Within PET-OMat-S+D3(BJ) (machine-learned potential), TaIrS4 (space group Pmn21) is found to have an energy of formation of -0.89 eV/atom.
a (010)-oriented MgSn2O3 surface (space group #11) (8.0 Å film) was studied in DFT (LDA), where its ionization energy equals 4.94 eV.
Within MACE-MPA-0 (machine-learned potential), LuScGa2O6 (space group P-3m1) (remark: doubtful: the cell and its end members may not have kept one structure) is found to have an energy of mixing from LuGaO3 and ScGaO3 in the P63/mmc structure of 5.878 meV/atom.
NiCdZnSn (space group #156) was studied in DFT-PBE (remark: doubtful: it includes the strain energy of another functional's geometry), where its energy of formation equals 0.03 eV/atom.
Within DFT-PBE, NaLiGa2Te4 (space group #82) is found to have a mean electron mass of 0.23 m_e.
Within DFT-PBE, a (11-20)-oriented ScAlSb2 surface (space group #160) (4.5 Å film) (remark: doubtful: the cells may differ in a second way, such as a distortion that only some of them made, so their differences needn't come from the stated change) is found to have a surface energy of 0.36 J/m2.
The (001) surface of Fe3Co2 (space group I4/mmm) (7.0 Å film) was studied in DFT-PBEsol, where its surface energy equals 2.98 J/m2.
Within DFT-PBE, Nb2WMo2 (space group #42) is found to have a volume of 16.7 Å³/atom.
Within DFT-PBEsol, a (11-20)-oriented B2NP surface (space group #156) (8.7 Å film) (remark: doubtful: it includes the strain energy of another functional's geometry) is found to have a surface energy of 0.07 J/m2.
When Sn (I41/amd) is measured, the mean surface energy is 0.685 J/m² (solid-vapour, at the melting point). Within r²SCAN+SOC, a (100)-oriented β-Sn surface (space group #141) (14.5 Å film) (remark: doubtful: it includes the strain energy of another functional's geometry) is found to have a surface energy of 0.48 J/m2.
Within PET-MAD-S 1.6+D3(BJ) (machine-learned potential), a sheet of KYF2I2 (space group R3m) (3 layers) is found to have a cleavage energy of 0.65 J/m2.
Within LAK, a neutral Bi-on-Te antisite (site 7 of 9) in a sheet of Bi5SbTe9 (30-atom cell, from the pure elements) (remark: doubtful: it includes the strain energy of another functional's geometry) is found to have a defect formation energy of 1.14 eV.
Within PET-OMat-S (machine-learned potential), MoSiC2 (space group #160) is found to have a bulk modulus of 202 GPa.
A neutral Se vacancy (VSe) (site 3 of 5) in ordered Mg0.2Cd0.8Se (space group #8) (30-atom cell, from the pure elements) was studied in DFT-PBE, where its defect formation energy equals 2.68 eV.
Within DFT-PBEsol, Ge substituting for Si (next to 4 Hf and 4 Si) in C49 HfSi2 (space group Cmcm) (25% Ge) is found to have a lattice constant a of 3.692 Å, a lattice constant b of 14.49 Å, a lattice constant c of 3.671 Å, a mean distance from the doped site to its 8 nearest neighbours of 2.707 Å and a change in volume per atom of 2.357 %.
A sheet of MoTe4Br (space group #2) (2 layers) was studied in DFT (LDA), where its ionization energy equals 5.06 eV.
Within DFT-PBEsol, the (100) surface of CeFeCoGe2 (space group I-4m2) (6.0 Å film) (remark: doubtful) is found to have a mean distance to the nearest neighbour of 2.350 Å, a distance between the film's outermost nuclei of 4.585 Å and a shortest distance between two atoms of 2.200 Å.
Within MEAM (force field), Fe3CoNi3 (space group #44) is found to have a lowest optical phonon at the zone centre (negative if imaginary) of 86.02 cm⁻¹.
Y7InO12 (space group #6) was studied in revPBE (remark: doubtful: it includes the strain energy of another functional's geometry), where its energy of formation equals -3.08 eV/atom.
Within DFT (LDA), a (001) film of PbF2 (about 8 Å thick, with Sr for the outermost Pb) is found to have a computed smallest direct gap of 4.594 eV.
Within DFT-PBEsol, a (101)-oriented beta-BaZn2As2 surface (7.8 Å film) is found to have an ionization energy of 4.49 eV.
Neutral interstitial Li (Li_i) in GeSi2O6 (space group #5) (36-atom cell, from the pure elements) was studied in DFT-PBEsol, where its defect formation energy equals 0.00 eV.
A sheet of BiSbTe3 (space group #8) (1 layer) was studied in PET-MAD-S 1.6+D3(BJ) (machine-learned potential), where its cleavage energy equals 0.33 J/m2.
A Cd-on-Ga substitution (CdGa) (site 3 of 3) in Y2CoGa8 (space group #65) (1 in 24) was studied in DFT (LDA), where its lattice constant a equals 5.852 Å, its lattice constant b equals 5.863 Å, its lattice constant c equals 10.84 Å, its mean distance from the doped site to its 12 nearest neighbours equals 2.949 Å and its change in volume per atom equals 0.758 %.